Computed values

A C atom (bonded to H, C and N, and to Ru of the surface; one of 2 alike) of intact adsorbed 1,3-dimethylimidazol-2-ylidene on clean (0001) surface of ruthenium (coverage 0.99 per nm²) was studied in PBEsol ΔSCF on r2SCAN+rVV10 geometries (remark: not checked against measurements), where its core-level C 1s binding-energy shift (relative to C bonded to H, C and N in gaseous IMe, after adding the adsorbate-free surface's work function) equals -0.42 eV.
Within PBEsol ΔSCF on r2SCAN+rVV10 geometries, a C atom (bonded to 3 H and C; 2.2 Å above the adsorbate-free surface's top heavy atom) of intact adsorbed iPrOH on dried amorphous SiO2, with strained, exposed Si and 1.4 free OH per nm² (coverage 0.69 per nm²) (remark: not checked against measurements; one small patch, and a learned potential made the glass; the surface is metastable, as it has a lower form; at best metastable, as a reacted form is lower) is found to have a core-level C 1s binding-energy shift (relative to C bonded to 3 H and C in gaseous iPrOH) of 1.17 eV.